Computed values

According to DFT (r2SCAN), Na$_3$VO$_4$·3H$_2$O (space group R3, No. 146) (at a temperature of 300 K) has a lattice thermal conductivity within one 100 nm grain (a) of 1.5 W/(m K), a lattice thermal conductivity within one 100 nm grain (b) of 1.5 W/(m K) and a lattice thermal conductivity within one 100 nm grain (c) of 1.7 W/(m K).